Task: estimate the r2SCAN result for a (100)-oriented tetragonal NiSrSiN surface (space group P4/nmm) (3.7 Å film).
Answer: work function Φ 2.7 eV

Task: estimate the HSEsol result for a (11-20)-oriented rhombohedral Ga4CuNi2Y surface (space group R-3m) (4.1 Å film).
Answer: work function Φ 4.5 eV

Task: estimate the PBEsol result for a (100)-oriented monoclinic W3Ta4Ti4 surface (space group C2/m) (14.4 Å film).
Answer: work function Φ 3.5 eV

Task: estimate the HSEsol result for a (100)-oriented tetragonal HfSc2Ge2 surface (space group P4/mbm) (14.2 Å film).
Answer: work function Φ 3.6 eV

Q: What does WC give for the (11-20) surface of BaAuSn (space group P-6m2) (9.8 Å film)?
A: The work function Φ is 3.1 eV.

Q: What does r2SCAN give for a 2D slab of monoclinic NbAsSe5 (space group P21/m) (1 layer)?
A: The work function Φ is 4.8 eV.

Q: What does PBEsol give for a (110)-oriented tetragonal Ni3Pt2Fe3Mn2 surface (space group P4mm) (3.7 Å film) (remark: not the ground state)?
A: The work function Φ is 4.8 eV.

Task: estimate the PBEsol result for a (100)-oriented tetragonal Ni8Ti surface (space group I4/mmm) (7.4 Å film).
Answer: work function Φ 4.7 eV

Task: estimate the MS1 result for the (11-20) surface of Mg2BiN (space group R-3m) (9.9 Å film).
Answer: work function Φ 4.0 eV

Q: What does PBEsol give for a (110)-oriented B1 plutonium monotelluride surface (6.5 Å film)?
A: The work function Φ is 3.0 eV.

Task: estimate the r2SCAN result for the (110) surface of Ti2NiAu (space group P4mm) (6.7 Å film).
Answer: work function Φ 4.4 eV

Q: What does r2SCAN give for a (11-20)-oriented rhombohedral Cu3Ag2Pt surface (space group R3m) (5.4 Å film)?
A: The work function Φ is 4.4 eV.

Task: estimate the GAM result for a film, in (110) orientation, of In4ZnCa (about 13 Å thick (on the ordered crystal's own axes), with Mg for the outermost Ca).
Answer: work function Φ 3.9 eV

Q: What does HSE06 give for the (10-10) surface of PtAl4Si (space group R-3m) (7.3 Å film)?
A: The work function Φ is 4.3 eV.

Task: estimate the HSE12 result for a (110)-oriented tetragonal Ga3PdSc4 surface (space group P4/mmm) (11.7 Å film) (remark: doubtful: the k-mesh, or the interpolation on it, may be too coarse).
Answer: work function Φ 3.9 eV

Q: What does r²SCAN+D3(BJ) give for a (100)-oriented tetragonal AuSrP surface (space group I41md) (6.4 Å film) (remark: doubtful)?
A: The work function Φ is 3.5 eV.